Calculated properties

DFT-r2SCAN gives Al<sub>3</sub>RhCa<sub>2</sub> [P6<sub>3</sub>/mmc] a net moment of 0.0 μB per atom.

r2SCAN+U predicts that M'-TaLuO<sub>4</sub> [P2/c] (temperature: 300) has a lattice thermal conductivity in its best direction at 300 K by the Boltzmann equation in r2SCAN+U of 6.08 W/(m K), a mean lattice thermal conductivity with one isotope of each element at 300 K by the Boltzmann equation in r2SCAN+U of 4.80 W/(m K), a share of the heat-carrying phonons' scattering that is by four-phonon collisions at 300 K by the Boltzmann equation in r2SCAN+U of 8.5 %, a free path beyond which half of the heat is carried at 300 K by the Boltzmann equation in r2SCAN+U of 12.3 nm, a lattice thermal conductivity along a at 300 K by the Boltzmann equation in r2SCAN+U of 5.49 W/(m K) and a lattice thermal conductivity along b at 300 K by the Boltzmann equation in r2SCAN+U of 3.02 W/(m K).